Calculated properties

[rev-vdW-DF2] (0001) face of 4H-SiC fully covered with OH, one on each surface Si atom, ordered monolayer of the silanetriol C11H26O4Si (O-H* + R-Si(OH)3 → O-Si(OH)2R* + H2O, R = 11-hydroxyundecyl), 3.49 molecules/nm², 2 per cell (remark: not checked against measurements; on the hexagonally stacked one of this polytype's two terraces; the silanes aren't cross-linked): energy change per molecule on reaction of the gas with the uncoated surface (negative if energy is released) = -1.31 eV, grafting energy per unit area from the vapour onto the ungrafted surface (negative = favourable) = -4.6 eV/nm²